[DFT-PBEsol] polar Pca2₁ ZrO2 with cation-site fractions of 6.25% In and 6.25% Ta, stress-free, one quasi-random Zr28In2Ta2O64 cell, uniform polarization reversal through the tetragonal structure (remark: the same calculation in r2SCAN+rVV10 missed its lab check; real films switch at far lower fields): homogeneous-switching coercive field from the path's steepest slope, forward = 9.9 MV/cm, intrinsic Ec from the steepest slope of the path (backward) = 11.6 MV/cm
[DFT-HSE06] quartz (silicon dioxide) (#154), arsenic–fluorine defect pair (As_Si–F_i), charge +1, spin 1/2, about C1 symmetry, nucleus: F with 1 O at 1.93 Å, part of the defect and with the most spin (remark: in a test radical the isotropic part was over 25% off the all-electron value): a_iso(¹⁹F) = 562 MHz, ¹⁹F dipolar hyperfine coupling T (A∥ = A_iso + 2T) = 1001 MHz
[rev-vdW-DF2] CH3CH2C(O)CCHC* on Mo(110): minimum adsorbate–surface C–Mo distance = 2.01 Å, minimum adsorbate–surface O–Mo distance = 2.13 Å, maximum C–C bond distance in the adsorbate = 1.53 Å, internal C-O bond length of the adsorbate = 1.38 Å
[B3LYP-D4/C-PCM] the first intermediate in the aqueous cleavage of the Ti-N bond of Ti(NH2)3-NHTi(NH2)3 (a cluster model of a nitrogen-rich nitride of Ti) by HF with H3O⁺, 3 further explicit waters, etchant at 1 mol/L, its parts already together, a path on which the metal first binds the new group; at this point: with the bond whole and a new group other than water on the metal: Ti–N distance to the leaving group = 2.117 Å
[HSE06 ΔSCF on r2SCAN+rVV10 geometries] aminated m-HfO2(001) surface with bridging NH2 and bridging OH coverages of 3.8 and 3.8 nm⁻², respectively, Hf atom (in Cl3Hf; bonded to 3 Cl, and to N and 2 O of the surface) of the adsorbed product of the step N-H* + HfCl4 → N-HfCl3* + HCl, coverage 0.95 per nm² (remark: not checked against measurements; the surface is metastable, as it has a lower form; the product may have lower forms; less sure for a transition metal in a compound): hafnium 4f7/2 core-electron binding energy shift (ΔCEBE) from Hf bonded to 4 Cl in gaseous HfCl4 = -3.32 eV
[DD-PBE0] interstitial O in amorphous InGaZnO4, at a site where it rests at charge 0 as a peroxide ion, with O bonded to Ga at 1.91 Å, In at 2.13 Å, and O bonded to In at 2.19 Å, In at 2.33 Å (remark: a learned potential made the glass; not checked against measurements, and a related check on crystals missed; one site in one model; includes a lasting rearrangement of the glass): charge-state transition level (0/2−) under the CBM = 1.41 eV, charge-state transition level (0/2−) referenced to the VBM = 2.11 eV
[r2SCAN+rVV10] β-Si3N4(0001) with 6.0 OH and 6.0 NH per nm², (cyclopentadienyl)trimethoxohafnium adsorbed, 1.50 nm² cell (remark: the slab has a lower form): adsorption-induced change in cell dipole moment, positive with the positive end outward = 0.42 e Å, zero-point vibrational energy correction to E_ads = 0.05 eV, harmonic ΔS of adsorption at 250 °C and 1 bar = -266 J/(mol K)
[DFT-r2SCAN] amorphous Ga2O3, Ga atom (with a share of the trapped electrons; neighbours O at 1.84, 1.89 and 1.94 Å; nearest metal Ga at 2.46 Å; 1.8 Å from the defect) at an O vacancy holding one H (charge -1; as H on metal; the missing O was bonded to 3 Ga; nearest metals Ga at 1.3 Å, Ga at 1.8 Å, Ga at 2.5 Å, Ga at 3.0 Å and Ga at 3.1 Å) (remark: not checked against measurements; a learned potential made the glass; metals trap two of the electrons, and in HSE06 such forms are almost never as stable as charge +1; without the cell's charged background, about 0.2 eV higher per unit of positive charge; with the core hole its sign may differ): initial-state contribution to the Ga 1s binding energy shift from the average over Ga atoms in the defect-free film = 0.01 eV, initial-state contribution to the Ga 1s binding energy shift, referenced to the same atom with no defect present = -0.15 eV
[ωB97M-V//ωB97X-D3(BJ)] gaseous AlMe(nBu), name: butyl(methyl)aluminium: adiabatic ionization energy (AIE) = 5.47 eV
[r2SCAN+rVV10] T-phase (P42/nmc) ZrO2 (112) film with 8 layers of metal ions and vacuum on both sides, indexed on a 3.6 × 3.6 × 5.2 Å cell, 2×1 cell, bare (remark: the same calculation in HSE06 missed its lab check; it may have no barrier to the lower form; only metastable; the k-mesh can miss a band edge): ionization energy from the bulk VBM averaged over both surfaces = 7.08 eV
[harmonic transition-state theory on optB88-vdW//rev-vdW-DF2] ethylcyclopentadienyl dissociation to cyclo[C(CHCH3)CHCHCHCH] + H (all species adsorbed on Ru(0001)) (remark: the same calculation in rev-vdW-DF2 missed its lab check on barriers): log10 of the rate constant of the forward reaction in s⁻¹ at 200 °C = 11.4, log10 of the rate constant of the forward reaction in s⁻¹ at 300 °C = 11.7, log10 of the rate constant of the forward reaction in s⁻¹ at 400 °C = 11.9, log10 of the reverse rate coefficient in s⁻¹ per surface site at 300 °C, for unit coverages of the reacting species = 6.2
[optB88-vdW//rev-vdW-DF2] the reaction SiI3* → SiI2* + I* on Ru/Si-terminated CsCl-type RuSi(110) (remark: the same calculation in rev-vdW-DF2 missed its lab check): activation energy (Ea) relative to the adsorbed reactant state = 0.14 eV
[PW6B95-D3(BJ)//ωB97X-D3(BJ)] the reactant complex of the gas-phase reaction MoH2Cp2 + Si(OH)4 → MoH2(OSi(OH)3)Cp + CpH, singlet; second reactant: a molecular model of a silanol, in a model with no Si-H; surface modeled: silica (remark: not checked against measurements): 298 K enthalpy referenced to the isolated reactants = -37.2 kJ mol⁻¹
[G0W0@r2SCAN + r2SCAN relaxation energies] boron carbide (B4C) (#8), hydrogen incorporated on the carbon sublattice (H_C), on the 2a site with 4 B neighbours at a mean 1.56 Å (remark: the host's gap may be too narrow; not converged with the cell's size; not checked against measurements): charge-state transition level (1+/0) referenced to the VBM = 0.48 eV, charge-state transition level (0/1−) referenced to the VBM = 1.00 eV
[r2SCAN ΔSCF on r2SCAN+rVV10 geometries] clean (110) surface of RuAl, C atom (in C4H11NSi; bonded to 3 H and C; C-C 1.52 Å) of reacted SiH3(NEt2) (split into C4H11NSi (on Al and Ru) and 2 × H (on Ru)), coverage 1.00 per nm² (remark: not checked against measurements; other products may be lower; the hole is probably overscreened in this small cell; a charge-transfer final state, so the main line may lie higher): core-level C 1s binding-energy shift (relative to C bonded to 3 H and C in gaseous SiH3(NEt2), after adding the adsorbate-free surface's work function) = -0.45 eV, final-state (screening) part of the C 1s shift (relative to C bonded to 3 H and C in gaseous SiH3(NEt2), after adding the adsorbate-free surface's work function) = -1.49 eV
[r2SCAN+rVV10] hydrogenated amorphous silicon carbonitride (SiCN:H) with 39% H (modelled as Si36N22C28H54), reaction Si-H + HBr → Si-Br + H2 of one molecule with one Si-H bond, at one 1.49 Å bond picked for a low product, with the attacked Si bonded to 1 H and 3 N, and the leaving H to 1 Si, with the molecule beside it, before it reacts (remark: the glass is a bond-switching model): distance between the attacked Si and the leaving H = 1.51 Å, d(Si–Br) between the attacked atom and the Br from the molecule = 3.97 Å, d(Br_molecule–H_transferred) = 1.50 Å, distance between the leaving H and the transferred H = 1.17 Å
[DFT-r2SCAN] silicon dangling bond with two Si neighbors and one O neighbor, near the interface between Si(001) and Al2O3, 0.6 Å into the Si from interface 1, the upper (001) face of Si against Al2O3, total charge 0, reaction: Si-H → H in one of that atom's back bonds (remark: one path at one site in one model; only H's modes are counted, with one too many at the saddle; the same calculation in HSE06 missed its lab check): ZPE correction to the forward barrier (H) = -0.049 eV, zero-point energy correction to the forward activation energy, with deuterium = -0.035 eV, ZPE correction to the reverse activation energy (H) = -0.019 eV, zero-point shift of the backward barrier, ²H = -0.014 eV, change in reaction energy due to zero-point energy, for hydrogen = -0.030 eV, zero-point vibrational energy (ZPVE) correction to the energy of reaction, deuterium case = -0.021 eV
[r2SCAN+rVV10] non-crystalline SiOCN with 11 atom % H (represented by Si40O40N18C10H14), one N2 molecule, at one cell's bottleneck, in a ring of 8 Si, 1 C, 2 N and 5 O atoms, centred 2.14 Å from the nearest atom of the undisturbed glass, closest contact N to H 2.38 Å (remark: not checked against measurements; the glass is a bond-switching model; for the intact gas, which may also react with the glass): activation energy of permeability (peak of the lowest-barrier path across the glass, gas-phase reference) = 0.29 eV, percolation barrier for diffusion through the glass, measured from the deepest site = 0.57 eV, change in the permeation barrier due to zero-point motion = 0.05 eV
[ωB97M-V//ωB97X-D3(BJ)] FSO3H⁺ → OSFO2⁺ + H (gas phase), parent molecule: fluorosulfonic acid (remark: not checked against measurements): dissociation energy D_0 = 5.28 eV
[r2SCAN+rVV10] Si0.5Ge0.5(100)-(2×1) bearing one H on each dimer atom, following adsorption of 4.9 HCl per square nanometre, 1.23 nm² cell (remark: a rebuilt layer, which a real surface needn't reach; one random arrangement of the alloy): Q_Bader (mean, before modification) of surface Si that ends up bonded to 1 added H = 0.40 e, mean net atomic charge (Bader) after modification, surface Si with 1 added H neighbors = 1.13 e, mean bond distance ⟨r⟩ before surface treatment for the surviving backbonds to Ge and Si of a surface Si atom to which the treatment attaches 1 H = 2.385 Å, ⟨d⟩ after modification (intact back bonds to Ge and Si, surface Si with 1 added H) = 2.362 Å
[DFT-PBEsol] Gd-substituted polar orthorhombic ZrO2 with Gd on 6.25% of cation sites and 1.56% of the O sites vacant to compensate it, (001) film at +1% biaxial strain, one quasi-random Zr30Gd2O63 cell (remark: not checked against measurements): εr^S (static, mean) = 28.4, static dielectric constant perpendicular to the film plane at constant strain = 31.3, average high-frequency dielectric constant ε∞ = 5.42, ε11^S (static, a = long axis) = 23.2, static dielectric constant along b at fixed strain = 30.6, low-frequency dielectric constant along [001], the polar axis, at constant strain = 31.3
[DFT-HSE06] cubic Y2O3 (Ia-3), Na on Y's site, on the 8a site with 6 O neighbours at a mean 2.28 Å, with the pure elements as reservoirs (remark: a hybrid suits this metal reservoir poorly; not checked against measurements): defect formation energy with EF halfway between the VBM and CBM = 6.54 eV, stable charge state q at midgap EF = -2 e, E_f(q = -1, EF = E_VBM) = 11.08 eV, E_f(q = -2, EF = E_VBM) = 12.19 eV
[DFT-HSE06] near-interface N dangling-bond defect (N bonded to two Si) with additional H in Si4O5N2/Si(001), 4.5 Å into the amorphous Si4O5N2 from interface 2 (remark: one site in one model; shallow levels aren't counted; a lower structure may be missing): charge state stable for all Fermi levels in the Si band gap = 0.00 e
[r2SCAN+rVV10//rev-vdW-DF2] loss of a C atom from CHC* to the Al/Sc-terminated Al3Sc(111) surface, leaving CH* + C* (remark: not checked against measurements; an adsorbed atom has sunk below the surface): energy of reaction with all species adsorbed separately = -0.32 eV
[HISS] substitutional nitrogen impurity (N_O) in an amorphous oxide of In and Ga in the atomic ratio 2:1, at an O site originally bonded to In at 2.14 Å, In at 2.16 Å, In at 2.20 Å, In at 2.38 Å (remark: a learned potential made the glass; not checked against measurements, and a related check on crystals missed; one site in one model): incorporation energy of ½N2 into the O vacancy (initial charge 0, final charge -1, Fermi energy at the CBM, negative if exothermic) = -0.04 eV, incorporation energy of ½N2 into the O vacancy (initial charge +2, final charge -1, Fermi energy at the CBM, negative if exothermic) = -0.95 eV
[HSE06 on r2SCAN geometries] amorphous phase of In-Ga-Zn-O with 1:3:6 cation stoichiometry, Zn atom (bonded to 4 O; 3.88 Å from the defect) at interstitial H (charge -1; as H on metal; nearest metals Zn at 1.7 Å, In at 1.9 Å, Zn at 2.8 Å, Zn at 2.9 Å and Zn at 3.2 Å) (remark: such values missed their lab check; a learned potential made the glass; usually not the lowest form at this charge): ⁶⁷Zn quadrupolar coupling constant C_Q = -26.3 MHz
[RPBE on r2SCAN geometries] TaC (Fm-3m), Au migration by the vacancy mechanism, on C's site, paired with a vacancy of C (remark: not checked against measurements): vacancy–solute binding energy, positive for attraction = 0.14 eV
[r2SCAN+rVV10] As1 Ge1 Se1 (#52), cobalt interstitial (Co_i): nearest-neighbour distance dNN of Co (neighbour: Se), charge +2 = 2.44 Å, nearest-neighbour distance dNN of Co (neighbour: As), charge +1 = 2.37 Å, nearest-neighbour distance dNN of Co (neighbour: Ge), charge 0 = 2.27 Å, nearest-neighbour distance dNN of Co (neighbour: Ge), charge -1 = 2.34 Å
[TASK] an O vacancy near the interface of amorphous Al2O3 on amorphous InGa3Zn2O8, 1.6 Å into the amorphous InGa3Zn2O8 from interface 2, at a site bonded to 1 Ga + 2 Zn (remark: one site in one model; the glass itself may hold the carrier; includes a wider rearrangement of the stack; a lower structure may be missing; the same calculation in HSE06 missed its lab check): +2/0 trap level above the valence band edge of amorphous InGa3Zn2O8 = 2.70 eV
[PBE0-D3(BJ)/SMD//B3LYP-D4 with no outer waters] aqueous conversion of [Cu(C5H7O2)(H2O)] (distorted T-shaped, singlet, ligand bound by 2 carbonyl O) to [Cu(C5H7O2)(H2O)2] (tetrahedral, singlet, ligand bound by 2 carbonyl O), balanced by liquid water; ligand, in any protonation state: acetylacetonate (remark: not checked against measurements): standard free energy change ΔG° at 25 °C = 13.9 kJ mol⁻¹
[r2SCAN-D4//ωB97X-D3(BJ)] gas-phase ion-pair formation e⁻ + HfMeF → HfF⁺ + CH3⁻ + e⁻ (remark: not checked against measurements; the spin-orbit correction may lower a closed shell slightly too much): thermodynamic threshold energy at 0 K = 10.09 eV
[r2SCAN-D4//ωB97X-D3(BJ)] dissociation of FeCl(CO)4 into Fe(CO)4 and Cl in the gas phase (remark: not checked against measurements; a ground state's spin is unsure): 0 K bond dissociation energy = 3.07 eV